MnFePtCo₅ (Pmmm, orthorhombic), uniaxial ε_[010] = +2%, ε⊥ = 0 by MACE-MPA-0 (machine-learned potential) -> energy relative to the unstrained cell 4.799 meV/atom, uniaxial stress, positive in tension 6.129 GPa
BaCaZr2O6 (Cmmm) by SevenNet-l3i5 (machine-learned potential) -> energy relative to the P4/mmm structure -17.95 meV/atom
Cd₂SSe (Cm, monoclinic), Cm configuration, 50% heteroatomic pairs by PET-OMAD-S (machine-learned potential) -> energy of formation -0.60 eV per atom
Zn₂Ga₃AlO₈ (R-3m, rhombohedral), ε_biax = +1.5% in the (0001) plane, all other strains zero by GGA-PBEsol -> energy relative to the unstrained cell 6.003 meV/atom, mean in-plane stress, positive in tension 6.521 GPa
Al₅P₂As₂Sb (R3m, rhombohedral) by PBE+D3(BJ) -> calculated smallest direct gap 0.753 eV
hexagonal cadmium selenide, +1.6% isotropic strain within the (0001) plane by GGA-PBEsol -> energy relative to the unstrained cell 3.283 meV/atom, mean in-plane stress, positive in tension 1.296 GPa
SrHfP₂ (R-3m, rhombohedral) by SevenNet-l3i5 (machine-learned potential) -> elastic constant C44 53.53 GPa
RhCu (Pmma), +1.2% uniaxial strain along [010] by GGA-PBE -> lattice constant a 4.330 Å, lattice constant b 2.718 Å, lattice constant c 4.528 Å, density 10.38 g/cm³, mean distance to the nearest neighbour 2.608 Å, shortest distance from Cu to its first shell of neighbours 2.600 Å
NiAu (C2/m, monoclinic), -2% isotropic strain within the (100) plane by GGA-PBEsol -> calculated band gap 0.00 eV
MnFeP₂ (Pmn2₁, orthorhombic) by PET-OMat-S (machine-learned potential) (remark: without LO-TO splitting) -> top optical phonon 434 cm⁻¹
MgCdSc₄O₈ (F-43m, cubic) by WC -> calculated smallest direct gap 3.545 eV
MoFeB8 (C2/m), -1.5% uniaxial strain along [010] by GGA-PBE -> calculated band gap 0.00 eV